monoclinic CsAu2Cl2I (#11) was studied in DFT (r2SCAN), where its average distance from the Au site to its 7 nearest neighbors equals 2.835 Å.
trigonal Cd4Hg2STe5 (#156) (-2% biaxial strain in the (0001) plane) was studied in PET-OMAD-S (machine-learned potential) (remark: without LO-TO splitting), where its highest phonon wavenumber at q = 0 (without LO–TO splitting) equals 265 cm^-1.
Within DFT (r2SCAN), ScSbO4 (Cmmm) (-3% biaxial strain in the (010) plane) is found to have a theoretical bandgap of 2.9 eV.
Within PET-MAD-S 1.6 (machine-learned potential), tetragonal MgSc3Pd2 (#123) is found to have a lowest optical-branch frequency at the BZ center (negative for an imaginary mode) of 77.70 cm^-1.